PBEsol predicts that the band of the Ru-O stretch of OH bonded to Ru (mixed with the Ru-O stretch of O bonded to Ru and Si; one mode per cell) at the reacting site after the step O-Ru(C5H5)* + H2O + H2O → O-Ru(OH)* + CpH + H2O (earlier: RuCp2 binds at O-H and loses Cp as CpH) on hydroxylated (101) face of α-cristobalite SiO₂ with 4.9 OH nm⁻² present as single silanols (cell covering 1.6 square nanometres) (remark: not checked against measurements; the product may have lower forms; less sure, as it couples to atoms that were held) has an out-of-plane IR intensity per cell of 3.4 km/mol.